TiV₃B₄ (titanium vanadium boride) in Pmm2 / DFT-r2SCAN / C44: 219 GPa / C55: 214 GPa / C66: 284 GPa
Li₂Ca₂Si₂O₇ in P6₁22 / DFT-r2SCAN / C11: 148 GPa / C12: 64.2 GPa / C13: 45.6 GPa / C33: 205 GPa / C44: 53.8 GPa
AlTe₂ (aluminum telluride) in C2/m / r2SCAN+rVV10 (remark: elastically unstable) / C11: 23.2 GPa / C12: 0.5 GPa / C13: -1.1 GPa / C22: 121 GPa / C23: 12.1 GPa / C33: 53.9 GPa
Hf₂N₂Se in P6₃/mmc / DFT-r2SCAN / C11: 282 GPa / C12: 149 GPa / C13: 97.3 GPa / C33: 277 GPa / C44: 80.6 GPa
AgRh2F11 in I4/mcm / DFT-r2SCAN / C11: 70.4 GPa / C12: 38.7 GPa / C13: 19.5 GPa / C33: 56.7 GPa / C44: 2.2 GPa / C66: 27.6 GPa
LaRh2In5 in Immm / DFT-r2SCAN / C44: 27.0 GPa / C55: 27.8 GPa / C66: 45.0 GPa
Li₂Sn(OH)₆·2H₂O in P2₁/c / r2SCAN+rVV10 / C11: 102 GPa / C12: 18.2 GPa / C13: 39.7 GPa / C22: 90.6 GPa / C23: 18.5 GPa / C33: 98.9 GPa
IrPSe in Pca2₁ / DFT-r2SCAN / C11: 406 GPa / C12: 75.3 GPa / C13: 75.6 GPa / C22: 375 GPa / C23: 73.8 GPa / C33: 414 GPa
Y₂Al₂GeSi in Amm2 / DFT-r2SCAN / C11: 201 GPa / C12: 34.2 GPa / C13: 40.0 GPa / C22: 182 GPa / C23: 60.6 GPa / C33: 163 GPa
NaYb(BH4)4 in C2/c / DFT-r2SCAN / C46: 0.2 GPa
TlTaSe₃ (thallium tantalum selenide) in Pnma / r2SCAN+rVV10 / C44: 13.9 GPa / C55: 21.4 GPa / C66: 21.0 GPa
CeAgGe (cerium silver germanide) in P6₃mc / DFT-r2SCAN / C11: 154 GPa / C12: 59.3 GPa / C13: 46.7 GPa / C33: 83.5 GPa / C44: 47.9 GPa
La₆IrP₂Se₃ in C2/m / r2SCAN+rVV10 / C44: 52.8 GPa / C55: 35.0 GPa / C66: 31.2 GPa / C15: 15.9 GPa / C25: -5.8 GPa / C35: -2.3 GPa
Co₃SnGe₂ (cobalt tin germanide) in P6/mmm / DFT-r2SCAN / C11: 317 GPa / C12: 108 GPa / C13: 85.7 GPa / C33: 322 GPa / C44: 86.7 GPa
alpha-Rb₂Te in Pnma / r2SCAN+rVV10 / C11: 13.2 GPa / C12: 10.3 GPa / C13: 9.5 GPa / C22: 22.8 GPa / C23: 12.6 GPa / C33: 27.0 GPa
Y8RuCu2 in C2/m / DFT-r2SCAN / C11: 84.3 GPa / C12: 37.9 GPa / C13: 49.3 GPa / C22: 91.2 GPa / C23: 38.1 GPa / C33: 92.6 GPa
ScIr₅Al₄ intermetallic in P4/mmm / DFT-r2SCAN / C11: 417 GPa / C12: 113 GPa / C13: 178 GPa / C33: 290 GPa / C44: 121 GPa / C66: 121 GPa
HoRh₂Ge₂ (holmium rhodium germanide) in I4/mmm / DFT-r2SCAN / C11: 225 GPa / C12: 116 GPa / C13: 105 GPa / C33: 237 GPa / C44: 69.6 GPa / C66: 101 GPa
Ba₃GaAlSn₂ intermetallic in Imm2 / DFT-r2SCAN / C11: 78.2 GPa / C12: 15.3 GPa / C13: 17.1 GPa / C22: 60.9 GPa / C23: 19.1 GPa / C33: 61.9 GPa
Cr2TiO8 in C2/c / r2SCAN+rVV10 / C46: -3.0 GPa
Sr₃CaPt₂ intermetallic in C2/m / DFT-r2SCAN / C11: 48.3 GPa / C12: 23.7 GPa / C13: 14.9 GPa / C22: 47.0 GPa / C23: 17.4 GPa / C33: 50.6 GPa
CaLaAg2 in Fm-3m / DFT-r2SCAN / C11: 71.5 GPa / C12: 39.5 GPa / C44: 23.0 GPa
ScHf2P in Cmcm / DFT-r2SCAN / C44: 56.2 GPa / C55: 106 GPa / C66: 65.5 GPa
Ca₃Ga intermetallic in P2₁/m / DFT-r2SCAN / C46: 2.9 GPa